First-principles data

formula & space group & system & method & result & expt. \\
\hline
IrPtCu2Al8 & C222 & - & PBE & lattice constant a 4.989 Å; lattice constant b 8.672 Å; lattice constant c 8.619 Å; density 6.504 g/cm³; mean distance to the nearest neighbour 2.567 Å & - \\
LuMn4Al8 & I4/mmm & at 4 GPa & PBEsol & lattice constant a 8.595 Å; lattice constant c 4.833 Å; density 5.679 g/cm³; mean distance to the nearest neighbour 2.528 Å & - \\
MgTe (magnesium telluride) & P6_3mc & at 3 GPa & PBE & lattice constant a 4.492 Å; lattice constant c 14.63 Å; density 3.946 g/cm³; mean distance to the nearest neighbour 2.748 Å; shortest distance from Te to its first shell of neighbours 2.746 Å; longest distance from Te to its first shell of neighbours 2.750 Å & MgTe (phase not stated) at ambient pressure: density 3.86 g/cm³ (hexagonal) \\
YSc2InN4 & P2/m & +0.75% biaxial strain in the (001) plane & PBEsol & lattice constant a 5.654 Å; lattice constant b 3.294 Å; lattice constant c 5.668 Å; density 5.856 g/cm³; mean distance to the nearest neighbour 2.279 Å; shortest distance from N to its first shell of neighbours 2.239 Å & - \\
HfZrS4 & P2/m & -2% biaxial strain in the (100) plane & PBE+D3(BJ) & lattice constant a 5.783 Å; lattice constant b 3.550 Å; lattice constant c 6.144 Å; density 5.240 g/cm³; mean distance to the nearest neighbour 2.528 Å; shortest distance from Hf to its first shell of neighbours 2.524 Å & - \\
NbTi3Si4 & Pmmm & - & PBEsol & lattice constant a 3.549 Å; lattice constant b 4.312 Å; lattice constant c 7.568 Å; density 5.002 g/cm³; mean distance to the nearest neighbour 2.585 Å; shortest distance from Si to its first shell of neighbours 2.566 Å & - \\
ordered Sn0.5Ge2.5N4 & R-3m & at 2 GPa & LDA & lattice constant a 5.851 Å; lattice constant c 14.45 Å; density 6.904 g/cm³; mean distance to the nearest neighbour 1.927 Å; shortest distance from Sn to its first shell of neighbours 2.085 Å; longest distance from Sn to its first shell of neighbours 2.085 Å & - \\
ordered W0.5Mo0.5Co3 & P-6m2 & at 20 GPa & PBE & lattice constant a 4.993 Å; lattice constant c 4.003 Å; density 12.17 g/cm³; mean distance to the nearest neighbour 2.440 Å; shortest distance from W to its first shell of neighbours 2.494 Å; longest distance from W to its first shell of neighbours 2.497 Å & - \\
Mo2S3Te & Imm2 & +1.6% uniaxial strain along [100] & PBE+D3(BJ) & lattice constant a 3.281 Å; lattice constant b 25.59 Å; lattice constant c 5.533 Å; density 5.945 g/cm³; mean distance to the nearest neighbour 2.446 Å; shortest distance from S to its first shell of neighbours 2.381 Å & - \\
Eu2Mo3Re & P63/mmc & - & PBE+U & lattice constant a 5.631 Å; lattice constant c 8.858 Å & - \\
BaSrTi2O6 (BST 50/50) & R3m & - & PBEsol & lattice constant a 5.573 Å; lattice constant c 13.68 Å; density 5.642 g/cm³; mean distance to the nearest neighbour 2.066 Å & - \\
TaTiV2O8 & Cm & -1% biaxial strain in the (001) plane & PBEsol & lattice constant a 12.20 Å; lattice constant b 3.751 Å; lattice constant c 6.499 Å; density 5.364 g/cm³; mean distance to the nearest neighbour 1.858 Å; shortest distance from O to its first shell of neighbours 1.731 Å & - \\